Simulation summary

Calculations on one HF molecule in a-SiOC (9 at.% C, H-free, Si₄₂C₁₀O₆₄ supercell) (in the ring of 7 Si and 7 O forming one cell's limiting constriction, whose centre lies 2.3 Å from the nearest atom of the undistorted network, shortest contact 1.57 Å for H···O) with transition-state theory on r2SCAN+rVV10 (remark: not checked against measurements; the glass is a bond-switching model; may hold only below about 10^3 Pa; for the intact gas, which may also react with the glass; uncertain by an order of magnitude or more; a real film may be far more permeable) yield a log10(P in mol/m/s/Pa) for the given cell, dilute-gas regime, 25 °C of -15.0. Calculations on one H2 molecule in a-SiO₂ after densification (in the ring of 10 Si and 10 O forming one cell's limiting constriction, whose centre lies 1.84 Å from the nearest atom of the undistorted network, shortest contact 2.16 Å for H···O) with transition-state theory on r2SCAN+rVV10 (remark: not checked against measurements; the glass is a bond-switching model; uncertain by an order of magnitude or more; a real film may be far more permeable) yield a log10(P in mol/m/s/Pa) for the given cell, dilute-gas regime, 25 °C of -27.0, a log10(P in mol/m/s/Pa) for the given cell, dilute-gas regime, 200 °C of -21.9, a log10(P in mol/m/s/Pa) for the given cell, dilute-gas regime, 400 °C of -19.2 and a log10(P in mol/m/s/Pa) for the given cell, dilute-gas regime, 900 °C of -16.5. Calculations on one NO molecule in amorphous SiOCN with 11 at.% H (Si₄₀O₄₀N₁₈C₁₀H₁₄ model) with transition-state theory on r2SCAN+rVV10 (remark: not checked against measurements; the glass is a bond-switching model; the search can miss sites where the gas takes an electron or reacts; may hold only below about 10^5 Pa; uncertain by an order of magnitude or more; a real film may be far more permeable; in some cells the top is approximate, as no saddle converged, or the gas only turns or shifts at the saddle) yield a log10 of the permeation coefficient in mol/(m·s·Pa) (low-pressure limit, 25 °C, median of 5 cells) of -22.6. Calculations on one NO molecule in organosilicate glass (SiCOH) with two methyl groups to three Si (modelled as Si27C18O45H54) (at one cell's bottleneck, centred 1.87 Å from the nearest atom of the undisturbed glass, closest contact O to H 2.32 Å) with transition-state theory on r2SCAN+rVV10 (remark: not checked against measurements; the glass is a bond-switching model; the search can miss sites where the gas takes an electron or reacts; uncertain by an order of magnitude or more; a real film may be far more permeable) yield a log10(P in mol/m/s/Pa) for the given cell, dilute-gas regime, 25 °C of -21.5, a log10(P in mol/m/s/Pa) for the given cell, dilute-gas regime, 200 °C of -19.1 and a log10(P in mol/m/s/Pa) for the given cell, dilute-gas regime, 400 °C of -17.9.